| Crystal | Symmetry | Case | Functional | Result |
|---|---|---|---|---|
| Bi2Ru2O7 | Fd-3m, #227 | (100) surface plane, top layer a half-occupied layer of Bi2Ru2, then O | r²SCAN | Δz of surface Bi (positive away from the slab center) -0.28 Å; Δz of surface Ru (positive away from the slab center) -0.48 Å |
| TaNb4Se2S2 | C2/m | (20-1) surface, ending in NbS over Se | r²SCAN | Δz of surface S (positive away from the slab center) 0.00 Å; Δz of surface Nb (positive away from the slab center) -0.29 Å |
| ordered InAs0.5P0.5 | P-4m2, #115 | (112) surface plane, top layer In2AsP, then In2AsP | r2SCAN+rVV10 | Δz of surface In (positive away from the slab center) -0.46 Å; Δz of surface P (positive away from the slab center) 0.19 Å; Δz of surface As (positive away from the slab center) 0.31 Å |
| beta-TeO2 | - | (100) surface plane, top layer Te, then O | r2SCAN+rVV10 | Δz of surface Te (positive away from the slab center) -0.31 Å |
| Ti2MoC2 | C2/m, #12 | (010) surface plane, top layer Ti2MoC2, then Ti2MoC2 | r²SCAN | Δz of surface Ti (positive away from the slab center) -0.11 Å; Δz of surface Mo (positive away from the slab center) -0.20 Å; Δz of surface C (positive away from the slab center) 0.06 Å |
| LiIrSn4 | I4/mcm, #140 | (001) surface plane, top layer a half-occupied layer of Li, then 2 Sn | r²SCAN | Δz of surface Li (positive away from the slab center) -0.18 Å |
| Sr2Ge3O8 | C2/m, #12 | (100) surface plane, top layer Sr, then O | r²SCAN | Δz of surface Sr (positive away from the slab center) -0.28 Å |
| Y3Ru | Pnma, #62 | (001) surface plane, top layer Ru, then Y | r²SCAN | Δz of surface Ru (positive away from the slab center) -0.64 Å |
| ordered W0.25Mo0.75 | Cmcm, #63 | (110) surface plane, top layer 2 Mo, then WMo | r²SCAN | Δz of surface Mo (positive away from the slab center) -0.19 Å |
| Rb2WS4 | Pnma, #62 | (100) surface plane, top layer S, then Rb | r2SCAN+rVV10 | Δz of surface S (positive away from the slab center) -0.09 Å |
| Zr2Ni2InSb | I-42d, #122 | (001) surface plane, top layer a half-occupied layer of Ni, then Zr2InSb | r²SCAN | Δz of surface Ni (positive away from the slab center) -0.28 Å |
| Sr3SnS4 | I4/mmm, #139 | (100) surface plane, top layer Sr3SnS4, then Sr3SnS4 | r2SCAN+rVV10 | Δz of surface Sr (positive away from the slab center) -0.02 Å; Δz of surface Sn (positive away from the slab center) -0.08 Å |
| K3Os(SO2)(CN)4·H2O | P-1, #2 | (100) surface plane, top layer a half-occupied layer of K, then H | r2SCAN+rVV10 | Δz of surface K (positive away from the slab center) -0.12 Å |
| InPO4·2H2O | P21/c | (010) surface, ending in H (out of OH2) over half a plane of O, OH (out of OH2) and PO | r²SCAN | Δz of surface H (positive away from the slab center) 0.28 Å |
| CoGeO3 | C2/c, #15 | (110) surface plane, top layer O, then Co | r2SCAN+U | Δz of surface O (positive away from the slab center) 0.01 Å |
| HfTaSn | I4/mmm, #139 | (001) surface plane, top layer Hf, then Sn | r²SCAN | Δz of surface Hf (positive away from the slab center) -0.33 Å |